## YAM (Y4Al2O9), mobile electrons
r2SCAN + SOC results
S (300 K, doping 1e+18 cm⁻³): -404 μV K⁻¹
S (300 K, doping 1e+19 cm⁻³): -213 μV K⁻¹
S (300 K, doping 1e+20 cm⁻³): -71 μV K⁻¹

## Sr8P5F (space group I-4), holes
HSE06 + SOC results
S (900 K, doping 1e+18 cm⁻³): 683 μV K⁻¹
S (900 K, doping 1e+19 cm⁻³): 485 μV K⁻¹
S (900 K, doping 1e+20 cm⁻³): 289 μV K⁻¹
S (900 K, doping 1e+21 cm⁻³): 110 μV K⁻¹